Simulation summary

At the HSE level, a Si vacancy with added H near the interface of nitrided SiO2 on 4H-SiC(11-20) (2.2 Å from interface 1, 4H-SiC side) (remark: one site in one model; the passivant doesn't stay bonded at the defect; the defect moves or rebonds away from this site; its depth differs with its charge; this method missed its lab check) shows an isotropic C-13 hyperfine coupling of the atom with the most spin at charge state +2 of 273.7 MHz.